First-principles data

Formula & System & Functional & Remark & Most negative segregation energy among the sites, from the most stable site in bulk Ru (negative = attractive) [eV] \\
\hline
H at a (11$\bar{2}$4)[1$\bar{1}$00] STGB in hcp Ru & 1.55 solute atoms per nm² & RPBE & the same calculation in r2SCAN missed its lab check & -0.36 \\